orthorhombic NiPtSi₄Zr₂ (Cmc2₁), biaxially strained by +1.5% in the (001) plane | r2SCAN | unit-cell parameter a 6.141 Å | cell length b 13.98 Å | c-axis lattice parameter 5.977 Å | ρ 7.099 g/cm³ | nearest-neighbor distance averaged over all atoms 2.488 Å | shortest Si–neighbor distance in the first coordination shell 2.376 Å
monoclinic Al₃CuPt₄ (P2/m) | HSE06 | bulk modulus B 200 GPa
rhombohedral AlMg₂O₆Ta (R3) | PBEsol | elastic-constant Debye temperature T_D 661.6 K
ilmenite CdO₃Sn | HSE06 | calculated band gap 2.83 eV; vs expt.: band gap 3.07 eV (ilmenite)